{"compound": "film of ζ-Fe2N-type ditungsten carbide (111) on orthorhombic Sr3GeO (010)", "method": "r2SCAN+rVV10 with HSE06 band edges", "remark": "this method failed a lab check: a barrier's change between two metals on one substrate", "electron barrier [eV]": 0.760, "hole barrier [eV]": -0.102}
{"compound": "film of hexagonal Ti2AlC (0001) on orthorhombic tin monosulfide (100)", "method": "r2SCAN+rVV10 with HSE06 band edges", "remark": "this method failed a lab check: a barrier's change between two metals on one substrate", "electron barrier [eV]": 0.550, "hole barrier [eV]": 0.679}
{"compound": "P4/mmm SrNb4O6(001) on R-3m KPrTe2(10-14)", "method": "r2SCAN+rVV10 with HSE06 band edges", "remark": "this method failed a lab check: a barrier's change between two metals on one substrate; 4f levels left out", "electron barrier [eV]": 0.914, "hole barrier [eV]": 0.687}
{"compound": "film of cubic cobalt disilicide (111) on cubic zirconia (111), fit 2", "method": "r2SCAN+rVV10 with HSE06 band edges", "remark": "this method failed a lab check: a barrier's change between two metals on one substrate", "electron barrier [eV]": 1.05, "hole barrier [eV]": 3.95}
{"compound": "film of H-phase Ti2AlN (0001) on cubic indium arsenide (111)A", "method": "r2SCAN+rVV10 with HSE06 band edges", "remark": "this method failed a lab check: a barrier's change between two metals on one substrate", "electron barrier [eV]": -0.0177, "hole barrier [eV]": 0.308}
{"compound": "film of 3C-Ag (111) on trigonal GST (0001)", "method": "r2SCAN+rVV10 with HSE06 band edges", "remark": "this method failed a lab check: a barrier's change between two metals on one substrate", "electron barrier [eV]": -0.133, "hole barrier [eV]": 0.466}
{"compound": "film of cubic titanium nitride (100) on cubic platinum diphosphide (100)", "method": "r2SCAN+rVV10 with HSE06 band edges", "remark": "this method failed a lab check: a barrier's change between two metals on one substrate", "electron barrier [eV]": 1.50, "hole barrier [eV]": 0.260}
{"compound": "Pd(111) on PbWO4(101) (scheelite structure)", "method": "r2SCAN+rVV10 with HSE06 band edges", "electron barrier [eV]": 2.44}
{"compound": "Fm-3m Ag(110) on Pnma Sb2Se3(100)", "method": "r2SCAN+rVV10 with HSE06 band edges", "remark": "this method failed a lab check: a barrier's change between two metals on one substrate", "electron barrier [eV]": 0.219, "hole barrier [eV]": 1.12}
{"compound": "film of monoclinic niobium diantimonide (10-1) on hexagonal molybdenum disulfide (0001)", "method": "r2SCAN+rVV10 with HSE06 band edges", "remark": "this method failed a lab check: a barrier's change between two metals on one substrate", "electron barrier [eV]": 0.770, "hole barrier [eV]": 0.676}
{"compound": "Fm-3m Au(110) on Fd-3m ZnCr2O4(110), fit 2", "method": "r2SCAN+rVV10 with HSE06 band edges", "remark": "this method failed a lab check: a barrier's change between two metals on one substrate", "electron barrier [eV]": 2.13, "hole barrier [eV]": 2.13}
{"compound": "NiAl(110) on AlF3(01−12) (rhombohedral trifluoride structure)", "method": "r2SCAN+rVV10 with HSE06 band edges", "electron barrier [eV]": 2.06}